First-principles data

[r2SCAN+rVV10] clean, distorted cubic TaN(100) surface, surface Ta atom (bonded to 5 N, and to O of the adsorbate; 0.5 Å below the adsorbate-free surface's top heavy atom; one of 2 alike) beside intact adsorbed O2, coverage 0.65 × 10¹⁴ cm⁻² (remark: the thin slab distorts; the surface is metastable, as it has a lower form; at best metastable, as a reacted form is lower): Ta-N bond length (min) = 2.19 Å, max. Ta-N bond distance = 2.36 Å, Ta–O bond length to the adsorbate = 1.98 Å